r2SCAN meta-GGA predicts that TaNbN2 (P3m1) (at 10 GPa) has a volume of 12.6 Å3/atom. DFT-LDA gives As1 Cl1 Ni2 (P4mm, tetragonal) a volume of 15.6 Å3/atom. DFT (PBEsol) gives Hf4Ni7Ge6 (Im-3m) (+4.5% biaxial strain in the (001) plane) a density of states N(E) averaged over approximately EF ± 0.4 eV of 0.695 states/eV per atom, a total energy per atom referenced to zero strain of 39.07 meV per atom and an average in-plane stress (tensile positive) of 9.550 GPa. MACE-MPA-0 (machine-learned potential) gives Ge2 Mg1 Mn1 N4 (Cm, monoclinic) (remark: not the ground state) a volume of 13.5 Å3/atom.